aqueous conversion of [Al(C2H5O7P2)(H2O)4] (octahedral, singlet, ligand bound by 2 phosphoryl O, protonated at alcohol O and phosphoryl O) to [Al(C2H6O7P2)(OH)(H2O)4] (octahedral, singlet, ligand bound by 1 phosphoryl O, protonated at alcohol O and phosphoryl O ×2), balanced by liquid water; ligand, in any protonation state: 1-hydroxyethane-1,1-diphosphonate / LC-ωPBE-D3(BJ)/SMD//B3LYP-D4 with no outer waters (remark: not checked against measurements) / ΔG° at 25 °C 23.5 kJ/mol
the aqueous conversion of [RuO3(OH)(H2O)] (trigonal bipyramidal, doublet) to [RuO3(OH)] (tetrahedral, doublet), balanced by liquid water / r2SCAN-D4/SMD//B3LYP-D4 with no outer waters (remark: not checked against measurements) / ΔG° at 25 °C 3.6 kJ/mol
aqueous conversion of [Hg(NH3)2(H2O)3]²⁺ (trigonal bipyramidal, singlet) to [Hg(NH3)2]²⁺ (linear, singlet), balanced by liquid water / LC-ωPBE-D3(BJ)/SMD//B3LYP-D4 with no outer waters (remark: not checked against measurements) / ΔG° at 25 °C -11.3 kJ/mol
aqueous conversion of [Zn(C7H6N2)(H2O)5]²⁺ (octahedral, singlet, ligand bound by 1 ring N, protonated at ring N) to [Zn(C7H6N2)(H2O)3]²⁺ (tetrahedral, singlet, ligand bound by 1 ring N, protonated at ring N), balanced by liquid water; ligand, in any protonation state: benzimidazole / r2SCAN-D4/SMD//B3LYP-D4 with no outer waters (remark: not checked against measurements) / ΔG° at 25 °C 24.3 kJ/mol
aqueous conversion of [Zr(C4H3O6)(OH)(H2O)3] (pentagonal bipyramidal, singlet, ligand bound by 1 alcohol O and 2 carboxyl O, protonated at alcohol O) to [Zr(C4H4O6)(OH)2(H2O)2] (octahedral, singlet, ligand bound by 2 carboxyl O, protonated at alcohol O ×2), balanced by liquid water; ligand, in any protonation state: L-tartrate / PBE0-D3(BJ)/SMD//B3LYP-D4 with no outer waters (remark: not checked against measurements) / ΔG° at 25 °C 7.1 kJ/mol
the aqueous conversion of [Fe(OH)3(H2O)3] (octahedral, sextet) to [Fe(OH)3(H2O)2] (trigonal bipyramidal, sextet), balanced by liquid water / ωB97M-V/SMD//B3LYP-D4 with 12 explicit outer waters and a learned potential's vibrations (remark: not checked against measurements; unsure by about 10 kJ/mol) / ΔG° at 25 °C 0.0 kJ/mol
aqueous conversion of [Sb(C2H6O7P2)(OH)(H2O)] (seesaw, singlet, ligand bound by 2 phosphoryl O, protonated at alcohol O and phosphoryl O ×2) to [Sb(C2H5O7P2)(H2O)2] (square pyramidal, singlet, ligand bound by 1 alcohol O and 2 phosphoryl O, protonated at phosphoryl O ×2), balanced by liquid water; ligand, in any protonation state: 1-hydroxyethane-1,1-diphosphonate / LC-ωPBE-D3(BJ)/SMD//B3LYP-D4 with no outer waters (remark: not checked against measurements) / ΔG° at 25 °C 8.6 kJ/mol
aqueous conversion of [BiCl(OH)(H2O)4]⁺ (pentagonal pyramidal, singlet) to [BiCl(OH)(H2O)3]⁺ (square pyramidal, singlet), balanced by liquid water / ωB97M-V/SMD//B3LYP-D4 with 12 explicit outer waters and a learned potential's vibrations (remark: not checked against measurements; unsure by about 10 kJ/mol) / ΔG° at 25 °C 7.0 kJ/mol
aqueous conversion of [Ta(C2H3O2)(OH)5]⁻ (octahedral, singlet, ligand bound by 1 carboxyl O) to [Ta(C2H3O2)(OH)5]⁻ (pentagonal bipyramidal, singlet, ligand bound by 2 carboxyl O), ligand, in any protonation state: acetate / PBE0-D3(BJ)/SMD//B3LYP-D4 with no outer waters (remark: not checked against measurements) / ΔG° at 25 °C 11.1 kJ/mol
aqueous conversion of [Zr(C2O4)(OH)3(H2O)]⁻ (distorted octahedral, singlet, ligand bound by 2 carboxyl O) to [Zr(C2O4)(OH)3(H2O)2]⁻ (pentagonal bipyramidal, singlet, ligand bound by 2 carboxyl O), balanced by liquid water; ligand, in any protonation state: oxalate / r2SCAN-D4/SMD//B3LYP-D4 with no outer waters (remark: not checked against measurements) / ΔG° at 25 °C 23.2 kJ/mol
the aqueous conversion of [Cu(C4H4O6)(H2O)3] (octahedral, doublet, ligand bound by 1 alcohol OH and 2 carboxyl O, protonated at alcohol O and coordinated alcohol O) to [Cu(C4H4O6)(H2O)5] (octahedral, doublet, ligand bound by 1 carboxyl O, protonated at alcohol O ×2), balanced by liquid water; ligand, in any protonation state: L-tartrate / ωB97M-V/SMD//B3LYP-D4 with 12 explicit outer waters and a learned potential's vibrations (remark: not checked against measurements; unsure by about 10 kJ/mol) / ΔG° at 25 °C 22.0 kJ/mol
the aqueous conversion of [In(C6H4O2)(H2O)4]⁺ (octahedral, singlet, ligand bound by 2 phenolic O) to [In(C6H5O2)(OH)(H2O)4]⁺ (octahedral, singlet, ligand bound by 1 phenolic O, protonated at phenolic O), balanced by liquid water; ligand, in any protonation state: catecholate / LC-ωPBE-D3(BJ)/SMD//B3LYP-D4 with no outer waters (remark: not checked against measurements) / ΔG° at 25 °C 24.4 kJ/mol
aqueous conversion of [MnCl(OH)(H2O)4] (octahedral, sextet) to [MnCl(OH)(H2O)2] (tetrahedral, sextet), balanced by liquid water / r2SCAN-D4/SMD//B3LYP-D4 with no outer waters (remark: not checked against measurements; a structure keeps a stray imaginary mode) / ΔG° at 25 °C -12.9 kJ/mol
aqueous conversion of [Cu(C3H3O4)(H2O)2] (distorted T-shaped, singlet, ligand bound by 1 carboxyl O, protonated at carboxyl O) to [Cu(C3H3O4)(H2O)] (linear, singlet, ligand bound by 1 carboxyl O, protonated at carboxyl O), balanced by liquid water; ligand, in any protonation state: malonate / r2SCAN-D4/SMD//B3LYP-D4 with no outer waters (remark: not checked against measurements) / ΔG° at 25 °C -0.6 kJ/mol
aqueous conversion of [TiOF3(OH)]²⁻ (square pyramidal, singlet) to [TiF3(OH)3]²⁻ (octahedral, singlet), balanced by liquid water / ωB97M-V/SMD//B3LYP-D4 with 12 explicit outer waters and a learned potential's vibrations (remark: not checked against measurements; unsure by about 10 kJ/mol) / ΔG° at 25 °C 22.0 kJ/mol
the aqueous conversion of [AlF5(H2O)]²⁻ (octahedral, singlet) to [AlF5]²⁻ (trigonal bipyramidal, singlet), balanced by liquid water / ωB97M-V/SMD//B3LYP-D4 with 12 explicit outer waters and a learned potential's vibrations (remark: not checked against measurements; unsure by about 10 kJ/mol) / ΔG° at 25 °C 6.0 kJ/mol